First-principles data

Calculations on BCaNiPt3 (space group Cmmm) with DFT-r2SCAN yield an average atomic basin volume of calcium from Bader analysis of 13.0 Å^3, an average atomic basin volume of nickel from Bader analysis of 13.1 Å^3, an average atomic basin volume of platinum from Bader analysis of 19.9 Å^3 and an average atomic basin volume of boron from Bader analysis of 6.4 Å^3.
Calculations on BaMgCdAs2 (space group P3m1) with r2SCAN+rVV10 yield an electron band mass of 0.13 mₑ.
With DFT-r2SCAN, we obtain for In21Pd10Sm4 (space group C2/m) a mean Bader charge on samarium atoms of 1.46 e, a mean Bader charge on palladium atoms of -0.95 e and a mean Bader charge on indium atoms of 0.17 e.
With r2SCAN+U, we obtain for MnWMoO6 (space group Pc) a shear modulus of 80.9 GPa, a Young modulus of 212 GPa, a Poisson ratio (ν) of 0.31, a theoretical density of 6.87 g/cm³, a bulk modulus B of 184 GPa and a universal elastic anisotropy (A_U) of 1.3.
Calculations on CaCoOS (space group P63mc) with r2SCAN shifted to the HSE06 gap yield a refractive index perpendicular to the c axis at 589 nm of 2.33 and a refractive index at 589 nm for light polarized along c of 2.11.
Calculations on Nb4VW5 (space group P4/mmm) with DFT-r2SCAN yield a Nb 4d orbital occupancy per atom of 4.3, an occupied Nb 4d band center relative to the Fermi level of -2.16 eV, a V 3d orbital occupancy per atom of 3.9, an occupied V 3d band center relative to the Fermi level of -1.51 eV, a W 5d orbital occupancy per atom of 5.0 and an occupied W 5d band center relative to the Fermi level of -2.03 eV.
With r2SCAN+rVV10, we obtain for Al5Sb3Se3 (space group Pmm2) a m_e*[100] of 0.18 mₑ, a m_e* along c of 0.36 mₑ and a conduction-band effective mass along b of 0.49 mₑ.
Calculations on KLi2NpI6 (space group R3) with r2SCAN+rVV10 shifted to the HSE06 gap yield a refractive index in the long-wavelength limit of 1.89, an electronic dielectric constant of 3.56, an index of refraction at 589 nm of 1.93, a static electronic birefringence of 0.007, a Δn at 589 nm of 0.011 and an Abbe value of 27.
With DFT-r2SCAN, we obtain for Al3ErNi2 (space group P6/mmm) a B_0 of 126 GPa.
Calculations on Cu2O8Pd3 (space group C2/m) with r2SCAN+U yield an atomic volume of 11 Å^3/atom.
Calculations on F8HgNa2Tl (space group P-1) with DFT-r2SCAN yield an E_hull of 21 meV/atom, a cohesion energy of 3.10 eV per atom, a theoretical density of 6.20 g/cm³ and a spin-orbit-corrected formation energy per atom of -2.114 eV per atom.
With r2SCAN+SOC, we obtain for Ba3WO6 (space group P1) a magnitude of the valence-band spin splitting of 0.00 meV, a conduction band spin-splitting energy of 0.00 meV and a SOC-induced spin-splitting parameter α (conduction band) of 0.07 eV Å.